| crystal | symmetry | case | theory | remark | result |
|---|---|---|---|---|---|
| TiTeH2 | R-3m | - | rVV10 | without LO-TO splitting | highest-frequency Γ mode without LO–TO splitting 1223 1/cm |
| SnZrHfTe6 | P312, no. 149 | - | LDA | doubtful: it includes the strain energy of another functional's geometry | formation energy per atom -0.5 eV/atom |
| MgYAu2Zn2 | P-3m1 | - | PBEsol | - | intrinsic resistivity at 300 K 22 μΩ cm |
| TlAu2Y | Fm-3m, no. 225 | - | r2SCAN | - | minimum optical phonon frequency ω_min at the Γ point (imaginary modes negative) 67.01 1/cm |
| IrSbAs | P21/c | - | r2SCAN | - | formation energy per atom -0.5 eV/atom |
| Zn5HgSe6 | C222, no. 21 | - | HSE06 | - | calculated lowest direct bandgap 1.833 eV |
| MgBaOS | P6_3mc, no. 186 | - | PBEsol+U+D4 | - | minimum optical phonon frequency ω_min at the Γ point (imaginary modes negative) 53.92 1/cm; average high-frequency dielectric constant 4.201; polarization-averaged long-wavelength refractive index 2.050; optical birefringence (extraordinary minus ordinary) -0.097 |
| ordered InP0.8Sb0.2 | Imm2, no. 44 | biaxially strained by -3.6% in the (100) plane | r2SCAN | - | cell volume per atom 26 Å³ per atom |
| Mg2GeO4 | Fd-3m | at 6 GPa | PBEsol | - | minimum optical phonon frequency ω_min at the Γ point (imaginary modes negative) 210.3 1/cm; directionally averaged lattice thermal conductivity κ_L at 300 K 42.32 W m-1 K-1; average κ_L at 300 K (isotopically pure) 44.59 W m-1 K-1 |
| CuRuNb2 | Cmmm, no. 65 | - | HSE06 | - | calculated band gap 0.0 eV |
| IrCoV2La | Cmcm, no. 63 | - | PBEsol | - | θ_D from elastic constants 297.1 K |
| GaAl3Sc4O12 | P-1, no. 2 | - | PBEsol | - | minimum optical phonon frequency ω_min at the Γ point (imaginary modes negative) 127.6 1/cm; average high-frequency dielectric constant 4.560; polarization-averaged long-wavelength refractive index 2.135 |
| KIrTe2 | P-3m1 | - | r2SCAN | - | cell volume per atom 28 Å³ per atom |
| AlZnMgBa | F-43m, no. 216 | at 1.5 GPa | HISS+SOC | - | calculated band gap 0.0 eV |
| MoWN | P4/nmm, no. 129 | cell parameters taken from VMoN | HSE06 | - | minimum optical phonon frequency ω_min at the Γ point (imaginary modes negative) 117.4 1/cm |
| BeZn5O6 | P31m | - | HSE06+BSE | - | refractive index at λ = 589 nm from the Bethe–Salpeter equation 2.079 |
| In4ZnCdO8 | R3m, no. 160 | - | PBEsol | - | Voigt–Reuss–Hill shear modulus 43.91 GPa; polycrystalline Young's modulus (Hill) 119.7 GPa; stiffness matrix element C11 229.9 GPa; stiffness matrix element C12 120.6 GPa; stiffness matrix element C13 104.1 GPa |
| SnHfScN | P-6m2, no. 187 | - | PBEsol | without LO-TO splitting | highest-frequency Γ mode without LO–TO splitting 515 1/cm |
| HfMnCl6 | R-3, no. 148 | - | HSE06 | - | magnetization M 0.6 μB/atom |
| Pt8Ir3Co | C2/m, no. 12 | - | PBEsol | - | formation energy referenced to the Immm phases of IrPt2 and CoPt2 -8.126 meV/atom; Poisson's ratio (Voigt–Reuss–Hill average) 0.327; polycrystalline longitudinal sound velocity 4.691 km s⁻¹; v_t (polycrystal) 2.381 km s⁻¹; θ_D from elastic constants 326.0 K |
| Ba2ScO3F | P4/nmm | -2.4% uniaxial strain along [001] | HSEsol | - | calculated band gap 5.2 eV |
| Ir7NiTa4 | C2/m, no. 12 | - | PBEsol | - | polycrystalline longitudinal sound velocity 5.065 km s⁻¹; v_t (polycrystal) 2.690 km s⁻¹; θ_D from elastic constants 364.6 K |
| Br | R-3m | - | B3LYP | - | calculated band gap 2.4 eV |
| HgLiI3 | C2/m, no. 12 | - | PBEsol | - | formation energy per atom -0.8 eV/atom |